Within BEEF-vdW on rescaled rev-vdW-DF2 geometries, Ni in place of one Pt atom 4.6 Å below the Pt(111) surface (remark: the same calculation in rev-vdW-DF2 missed its lab check on pure metals; magnetic, but relaxed without spin) is found to have a substitution energy (Ni taken from ferromagnetic solid Ni, Pt returned to solid Pt) of -0.17 eV.